Task: estimate the HSE06 ΔSCF result for a Si atom (bonded to 4 O at 1.62 to 1.64 Å; 2.4 Å into the amorphous SiO2 from the Si/SiO2 interface at the channel's lower face) in a stack of HfO2/SiO2/(001) Si heterostructure (remark: atoms' shifts narrowly missed their lab check; one small model of the interface; the frozen core made Si's shifts 12% too large in test molecules; includes this model's interface dipole).
Answer: Si 2p core-level shift with respect to the mean binding energy in the silicon interior 3.88 eV

Q: What does HSE06 ΔSCF give for a Si atom (bonded to 1 O at 1.61 Å, 1 S at 2.12 Å and 2 Si at 2.29 to 2.30 Å; bonded to the added S; 2.7 Å into the Si from the interface) at a regular Si-Si bond with added S (charge 0; 1.5 Å into the Si from the interface) in a stack of SiO2/Si(001) (model 3) (remark: atoms' shifts narrowly missed their lab check; one small model of the interface; the frozen core made Si's shifts 12% too large in test molecules)?
A: The Si 2p core-level binding-energy shift ΔEB from the average peak position inside the pristine silicon is 1.11 eV.

Q: What does r2SCAN ΔSCF on HSE06 geometries give for a Si atom (bonded to 4 O at 1.62 to 1.64 Å; 5.2 Å into the amorphous SiO2 from the interface) in a stack of amorphous Hf0.5Zr0.5O2 on amorphous SiO2 (remark: atoms' shifts narrowly missed their lab check; one small model of the interface; the frozen core made Si's shifts 12% too large in test molecules)?
A: The ΔBE(Si 2p) vs. the amorphous SiO2 interior mean is 0.17 eV.

Task: estimate the PBEsol ΔSCF on r2SCAN geometries result for molybdenum replacing silicon in 4H-SiC (4H polytype, charge +2, on the Si site with 4 C at 1.89 to 1.90 Å, atom: Si with 4 C at 1.87 to 1.94 Å, 3.1 Å from the defect) (remark: such values missed their lab check; the frozen core may make Si's shifts 10 to 20% too large).
Answer: Si 2p BE shift referenced to the same crystallographic site in the pristine host 0.89 eV and ΔEB(Si 2p) relative to the perfect-crystal Si site average 0.87 eV

Q: What does r2SCAN ΔSCF give for a substitutional niobium dopant in diamond cubic Si (Fd-3m, cubic) (charge +1, atom: Si with 4 Si at 2.36 to 2.43 Å and 1 Nb at 3.12 Å, 3.1 Å from the defect) (remark: such values missed their lab check; one k-point can split like atoms by about 0.3 eV; the frozen core may make Si's shifts 10 to 20% too large)?
A: The Si 2p binding energy shift with respect to the pristine bulk is 0.44 eV, the initial-state contribution to the Si 2p core-level shift relative to the perfect crystal is 0.52 eV and the final-state term of the Si 2p CLS (referenced to the defect-free bulk) is -0.08 eV.

Q: What does PBEsol ΔSCF on HSE06 geometries give for a Si atom (bonded to 4 O at 1.60 to 1.67 Å; 4.3 Å from the defect's centre; 1.1 Å into the amorphous SiO2 from the interface) at an O vacancy with added N (charge +3; spin moment 2 μB; 0.2 Å into the amorphous InGaZnO4 from the interface) in a stack of amorphous SiO2 on amorphous InGaZnO4 (remark: atoms' shifts narrowly missed their lab check; one small model of the interface; the mean of any spin-split line; includes a wider rearrangement of the stack; atoms move off their sites; the frozen core made Si's shifts 12% too large in test molecules)?
A: The core-level shift (CLS) of Si 2p from its mean binding energy inside the pristine (defect-free) amorphous SiO2 is 0.73 eV.

Q: What does HSE06 ΔSCF give for a Si atom (bonded to 1 O at 1.66 Å, 2 Si at 2.36 to 2.60 Å and 1 Ge at 2.40 Å; 1.4 Å from the defect's centre; 0.8 Å into the Si0.75Ge0.25 from the interface) at an O vacancy (charge 0; 0.3 Å into the Si0.75Ge0.25 from the interface) in a stack of SiO2/Si0.75Ge0.25(001) strained to Si (remark: atoms' shifts narrowly missed their lab check; one small model of the interface; the alloy is an ordered stand-in; the frozen core made Si's shifts 12% too large in test molecules)?
A: The defect-induced shift in the Si 2p binding energy of the same atom is -0.61 eV.

Task: estimate the PBEsol ΔSCF on HSE06 geometries result for a Si atom (bonded to 4 C at 1.88 to 1.97 Å; bonded to the added C; 0.7 Å into the 4H-SiC from the interface at the Si face (0001) of 4H-SiC) at interstitial C (charge 0; 1.0 Å into the amorphous SiO2 from the interface at the Si face (0001) of 4H-SiC) in a stack of SiO2 on the polar faces of 4H-SiC (remark: atoms' shifts narrowly missed their lab check; one small model of the interface; a bond of the stack has broken; the frozen core made Si's shifts 12% too large in test molecules).
Answer: defect-induced shift in the Si 2p binding energy of the same atom 0.41 eV, Si 2p initial-state shift referenced to the same atom without the defect 0.57 eV and core-hole screening contribution to the Si 2p shift with respect to the same atom in the absence of the defect -0.16 eV